Computed values

Q: What does HISS give for a Ga dangling bond (backed by three N) with added O near the interface of SiO2 on the polar faces of GaN (0.6 Å into the GaN from its (0001) gallium-face interface with SiO2 (interface 1)) (remark: one site in one model; a metastable level in HSE06; a lower structure may be missing; the passivant also bonds to other atoms; a nearby site is lower; a lower state of another sort isn't counted; the same calculation in HSE06 missed its lab check)?
A: The Fermi level position above the GaN VBM where the stable charge state changes between +1 and 0 is 1.41 eV.

Q: What does HISS give for an N vacancy with added O near the interface of Al2O3 on GaN(0001) (1.5 Å into the GaN from interface 1, the Ga face, (0001), of GaN against Al2O3) (remark: one site in one model; one charge is only metastable; the same calculation in HSE06 missed its lab check)?
A: The Fermi level position above the GaN VBM where the stable charge state changes between +1 and 0 is 4.24 eV.